First-principles data

Calculations on a single oxygen vacancy near the interface between (100)-oriented orthorhombic Hf0.5Zr0.5O2 and the amorphous SiO2 beneath it (interface 2 + 5.7 Å into o-Hf0.5Zr0.5O2, 2 hafnium + 1 zirconium neighbours) with TASK (remark: one site in one model; shallow levels aren't counted; the defect moves or rebonds away from this site) yield a stable charge with the Fermi level at the VBM of orthorhombic Hf0.5Zr0.5O2 of 2 e and a stable charge with the Fermi level at the CBM of orthorhombic Hf0.5Zr0.5O2 of -2 e.